According to r²SCAN, tungsten at the zirconium position (W_Zr) (site 2 of 2) in Zr₄NbC₅ [I4/mmm, tetragonal] (25% W) has an a-axis lattice constant of 3.250 Å, a lattice parameter c of 22.87 Å, a mean dopant-site bond length (CN = 6) of 2.257 Å and a volume change per atom of -4.663 %. According to r²SCAN, ScAg₂In₄ [P4/mmm, tetragonal] has an a-axis lattice constant of 4.670 Å and a lattice parameter c of 7.081 Å. According to r²SCAN, aluminum at the gallium position (Al_Ga) in In₂GaAs₂Sb [P-3m1, trigonal] (1 in 4) has an a-axis lattice constant of 3.962 Å, a lattice parameter c of 10.25 Å, a mean dopant-site bond length (CN = 6) of 2.687 Å and a volume change per atom of -0.290 %. According to r²SCAN, bromine at the fluorine position (Br_F) (next to 4 Rb) in Rb₃PdF₅ [P4/mbm, tetragonal] (1 in 20) has an a-axis lattice constant of 7.755 Å, a lattice parameter c of 6.300 Å, a mean dopant-site bond length (CN = 4) of 3.169 Å and a volume change per atom of 7.520 %. According to r2SCAN+D3(BJ), Be₂₆AsTe₂₅ [R3, rhombohedral] has an a-axis lattice constant of 14.12 Å and a lattice parameter c of 20.83 Å. At the GGA-PBEsol level, Ge₃Si [P2₁/m, monoclinic] (under +2% of biaxial strain in the (001) plane ({10-10} on the underlying hexagonal axes)) shows an a-axis lattice constant of 6.656 Å, a lattice constant b of 4.041 Å and a lattice parameter c of 6.788 Å. According to r²SCAN, Hf substituting for Ti (6-fold site) in Ti3Ni4Si4 [C2/m] (1 in 9) has an a-axis lattice constant of 7.310 Å, a lattice constant b of 12.14 Å, a lattice parameter c of 3.707 Å, a mean dopant-site bond length (CN = 6) of 2.701 Å and a volume change per atom of 0.767 %. At the HSE level, HfPb₁₁O₁₆ [C222, orthorhombic] shows an a-axis lattice constant of 12.63 Å, a lattice constant b of 12.65 Å and a lattice parameter c of 6.560 Å.